DFT results

At the r2SCAN+rVV10 level, Ga2OF4 (space group P-1) shows a magnetic moment per atom of 0.00 Bohr magnetons per atom.